Formula	Symmetry	Functional	Result
tetragonal BiAu₇Ba₂	P-4m2	r²SCAN	resistivity–mean free path product along the worst axis 61.1 ×10⁻¹⁶ Ω m²
rhombohedral Fe₉ZrSc₂	R-3m	r²SCAN	resistivity–mean free path product along the worst axis 23.9 ×10⁻¹⁶ Ω m²; charge-current spin polarization P_j 34 %
tetragonal SnInRu₂	P4/mmm	r²SCAN	resistivity–mean free path product along the worst axis 13.9 ×10⁻¹⁶ Ω m²
Y6CoZn	I4/mmm	r²SCAN	resistivity–mean free path product along the worst axis 56.1 ×10⁻¹⁶ Ω m²